the gas-phase protolysis GeHI3 + HI → GeI4 + H2 / ωB97X-D3(BJ) / Ge-H distance (reacting bond in the first reactant): 1.53 Å / Ge-H Mayer bond order (reacting bond in the first reactant): 0.90 / Hirshfeld charge on the Ge in the first reactant: 0.24 e / H-I distance (reacting bond in the second reactant): 1.61 Å / H-I Mayer bond order (reacting bond in the second reactant): 0.99